First-principles data

Calculations on orthorhombic Mg₅VRh₆ in Cmmm with vdW-DF-C09 yield an electronic density of states near the Fermi level (within about 0.4 eV) of 0.475 states/eV per atom.
Calculations on niobium incorporated on the uranium sublattice (20-fold site) in rhombohedral UCo₃ in R-3m (11.1% Nb-doped) with HSE06 yield an electronic density of states near the Fermi level (within about 0.4 eV) of 0.725 states/eV per atom.
Calculations on lead incorporated on the bismuth sublattice in hexagonal LaNiBi in P6₃/mmc (on 1 of 12 sublattice sites) with GGA-PBEsol (remark: doubtful: the average over energy may be far from the value at the Fermi level itself, and can even change the other way) yield an electronic density of states near the Fermi level (within about 0.4 eV) of 0.599 states/eV per atom.
Calculations on cubic MgTiNi₄ in F-43m with MS2 yield an electronic density of states near the Fermi level (within about 0.4 eV) of 0.792 states/eV per atom.
Calculations on phosphorus incorporated on the arsenic sublattice (8-fold site) in orthorhombic Sr₂Ag₄SbAs₃ in C222 (on 1 of 9 sublattice sites) with BEEF-vdW yield an electronic density of states near the Fermi level (within about 0.4 eV) of 0.258 states/eV per atom.
Calculations on a neutral missing zirconium atom in tetragonal Zr₄NiCu in P4/mcc (cell size N_atoms = 24) with r²SCAN yield an electronic density of states near the Fermi level (within about 0.4 eV) of 1.063 states/eV per atom.
Calculations on nitrogen incorporated on the carbon sublattice (site 5 of 7) in rhombohedral Ti₃TaNb₃C₇ in R3m (14.3% N-doped) with r²SCAN yield an electronic density of states near the Fermi level (within about 0.4 eV) of 0.314 states/eV per atom.
With r²SCAN, we obtain for a neutral B vacancy in CaRh2B2 in Fddd (30-atom cell) an electronic density of states near the Fermi level (within about 0.4 eV) of 0.233 states/eV per atom.
With GGA-PBEsol, we obtain for chlorine incorporated on the sulfur sublattice in trigonal Sc₅Sb₃S in P-31m (on 1 of 6 sublattice sites) an electronic density of states near the Fermi level (within about 0.4 eV) of 0.702 states/eV per atom.
Calculations on oxygen incorporated on the nitrogen sublattice (site 4 of 6) in monoclinic TiVW₄N₆ in Pm (on 1 of 12 sublattice sites) with r²SCAN yield an electronic density of states near the Fermi level (within about 0.4 eV) of 0.472 states/eV per atom.
Calculations on lanthanum incorporated on the titanium sublattice (site 3 of 3) in monoclinic Ba₂Ti₆O₁₃ in C2/m (on 1 of 12 sublattice sites) with r2SCAN+SOC yield an electronic density of states near the Fermi level (within about 0.4 eV) of 0.270 states/eV per atom.
With GGA-PBEsol, we obtain for monoclinic WTi₃Mo₂C₆ in C2/m an electronic density of states near the Fermi level (within about 0.4 eV) of 0.331 states/eV per atom.
Calculations on orthorhombic Hf₃TiMn₃Ir in Pmmm with HISS (remark: doubtful: the cells may be in different spin or electronic states, so their differences needn't come from the stated change) yield an electronic density of states near the Fermi level (within about 0.4 eV) of 0.272 states/eV per atom, a spin polarisation in the vicinity of the Fermi level of -11.03 % and a largest local spin magnetic moment μ_spin of 1.246 Bohr magnetons.
With WC, we obtain for hexagonal Y₃Rh₂AuIn₃ in P-62m an electronic density of states near the Fermi level (within about 0.4 eV) of 0.627 states/eV per atom.
With MS0, we obtain for lanthanum incorporated on the barium sublattice (14-fold site) in hexagonal Ba₃Ga₂Al₃ in P6₃/mmc (on 1 of 12 sublattice sites) an electronic density of states near the Fermi level (within about 0.4 eV) of 0.395 states/eV per atom.
Calculations on gallium incorporated on the germanium sublattice (9-fold site) in orthorhombic Y₅Ge₆ in Cmmm (8.33% Ga-doped) with r²SCAN (remark: doubtful: the cells may differ in a second way, such as a distortion that only some of them made, so their differences needn't come from the stated change) yield an electronic density of states near the Fermi level (within about 0.4 eV) of 0.405 states/eV per atom.
With optB88-vdW, we obtain for germanium incorporated on the antimony sublattice in hexagonal Sc₄CuC₂Sb in P-6m2 (on 1 of 4 sublattice sites) (remark: doubtful: the cells may differ in a second way, such as a distortion that only some of them made, so their differences needn't come from the stated change) an electronic density of states near the Fermi level (within about 0.4 eV) of 0.501 states/eV per atom.
Calculations on Hf₃C₂Sn MAX phase with GGA-PBEsol yield an electronic density of states near the Fermi level (within about 0.4 eV) of 0.242 states/eV per atom.
With HSE06, we obtain for trigonal Mg₆ZnAl in P3m1 an electronic density of states near the Fermi level (within about 0.4 eV) of 0.342 states/eV per atom.
With HSE03, we obtain for a neutral Zr-on-Sn antisite (6-fold site) in ZrCuSn in P31m (27-atom cell) an electronic density of states near the Fermi level (within about 0.4 eV) of 0.472 states/eV per atom.
With LDA, we obtain for a neutral In vacancy (next to 12 Sr) in Sr7In3O2 in P2/m (24-atom cell) an electronic density of states near the Fermi level (within about 0.4 eV) of 0.409 states/eV per atom.
With r2SCAN+SOC, we obtain for a neutral zirconium antisite on the molybdenum site in hexagonal HfZrMoN₃ in P6₃mc (cell size N_atoms = 48) an electronic density of states near the Fermi level (within about 0.4 eV) of 0.405 states/eV per atom.
With SG4, we obtain for tungsten incorporated on the scandium sublattice in tetragonal Y₂Sc₂In₂O in I4/mmm (10% W-doped) (remark: doubtful: the average over energy may be far from the value at the Fermi level itself, and can even change the other way) an electronic density of states near the Fermi level (within about 0.4 eV) of 0.598 states/eV per atom.
With GGA-PBEsol, we obtain for YPtPdIn in F-43m an electronic density of states near the Fermi level (within about 0.4 eV) of 0.489 states/eV per atom.
Calculations on rhombohedral Ca₃La₅Se₈ in R-3m with OFR2 yield an electronic density of states near the Fermi level (within about 0.4 eV) of 0.496 states/eV per atom.
Calculations on NbS2 in P42/mnm with MS1 yield an electronic density of states near the Fermi level (within about 0.4 eV) of 0.528 states/eV per atom.
Calculations on orthorhombic Pd₃InSn₂ in Cmcm with SOGGA yield an electronic density of states near the Fermi level (within about 0.4 eV) of 0.455 states/eV per atom.
With HSE06, we obtain for a neutral Te vacancy (site 2 of 2) in SrPdTe in P-6m2 (36-atom cell) an electronic density of states near the Fermi level (within about 0.4 eV) of 0.032 states/eV per atom.
With GGA-PBEsol, we obtain for hafnium incorporated on the lanthanum sublattice (next to 12 Ge) in hexagonal La₂IrGe₃ in P6/mmm (on 1 of 8 sublattice sites) an electronic density of states near the Fermi level (within about 0.4 eV) of 0.406 states/eV per atom.
With LDA, we obtain for a neutral missing silicon atom in cubic Cr₆InSi in Pm-3 (cell size N_atoms = 32) an electronic density of states near the Fermi level (within about 0.4 eV) of 0.776 states/eV per atom.
Calculations on cobalt incorporated on the molybdenum sublattice in trigonal dimolybdenum carbide in P-31m (on 1 of 18 sublattice sites) with BEEF-vdW yield an electronic density of states near the Fermi level (within about 0.4 eV) of 0.673 states/eV per atom.
Calculations on hexagonal Zr₆FeAl₂ in P-62m with revTPSS yield an electronic density of states near the Fermi level (within about 0.4 eV) of 1.079 states/eV per atom.